Computed values

HfWAl (space group P-6m2, hexagonal), using the TiWAl cell parameters
functional: WC
DOS at the Fermi level: 0.373 states/eV per atom
avg. Fermi velocity v_F: 6.799 10⁵ m/s

AgInSe2 (silver indium selenide) (space group P3m1, trigonal)
functional: DFT-PBEsol
DOS at the Fermi level: 0.208 states/eV per atom
polycrystalline shear modulus in the Voigt-Reuss-Hill approximation: 9.96 GPa
Hill-averaged Young's modulus: 28.05 GPa
elastic stiffness constant C11: 67.42 GPa
elastic stiffness constant C12: 51.32 GPa
elastic stiffness constant C13: 36.10 GPa